First-principles data

Formula & Case & Theory & Remark & Decadic logarithm of the uptake rate ratio r(W(110))/r(Si₃N₄) at 150 °C & Decadic logarithm of the uptake rate ratio r(W(110))/r(Si₃N₄) at 250 °C & Decadic logarithm of the uptake rate ratio r(W(110))/r(Si₃N₄) at 350 °C \\
\hline
bare W(110) versus amorphous Si3N4 with 4.3 NH2 and 4.3 NH per nm² & initial uptake of SiH3(NSi2H6) after the inhibitor (dimethylamino)trimethylsilane (100 Pa; a full layer wherever it stays), precursor at 10 Pa & transition-state theory on optB88-vdW//r2SCAN+rVV10 (no better than guessing on published processes) & r2SCAN+rVV10 missed its lab check on sticking probabilities; first steps on ideal surfaces, not a film's selectivity; one patch of a glass that a learned potential made; the slab has a lower form; this approach missed its lab check on selectivity; uptake on Si3N4 may be too low; uptake on W(110) may be too high & 8.4 & 7.8 & 7.4 \\